PBEsol predicts that a (100) slab of ZrTaCoSi₂ (zirconium tantalum cobalt silicide) (#119) (5.7 Å film) has a surface energy of 2.1 J/m2.
HSE06 predicts that Sc₂FeC₂ (scandium iron carbide) (#12) has a calculated band gap of 0.0 eV.